ZnLa₂N₂ [No. 139] by SOGGA → heat of formation -1.1 eV per atom
Li₂TeF₆ [No. 162] by r²SCAN → lowest optical phonon frequency at Γ (imaginary shown as negative) -65.05 cm⁻¹